Calculated properties

| Formula | System | Theory | Remark | Result |
|---|---|---|---|---|
| clean NiSi(010) (Pnma setting, b the shortest axis) | surface Ni atom (bonded to H and 5 Si, and to Al of the adsorbate; 0.2 Å above the adsorbate-free surface's top heavy atom) beside intact adsorbed AlH3(NMe3), coverage = 0.89/nm2 | RPBE ΔSCF on r²SCAN+rVV10 geometries | its lab check passed, but had no case like this; the thin slab distorts; the surface is metastable, as it has a lower form; its calibration, in a metal, may not carry over; at best metastable, as a reacted form is lower | core-level Ni 2p3/2 binding energy (from the Fermi level, calibrated to one measured line) 853.16 eV |
| clean NiAl(110) slab | surface Ni atom (bonded to 6 Al and 4 Ni, and to C of the adsorbate; 0.1 Å below the adsorbate-free surface's top heavy atom; one of 2 alike) beside reacted ZnMe2 (split into CH3Zn (on Al and Ni) and CH3 (on Al and Ni)), coverage = 1.08/nm2 | RPBE ΔSCF on r²SCAN+rVV10 geometries | its lab check passed, but had no case like this; other products may be lower | core-level Ni 2p3/2 binding energy (from the Fermi level, calibrated to one measured line) 852.59 eV; core-level Ni 2p3/2 binding-energy shift (relative to the substrate's own line) -0.29 eV |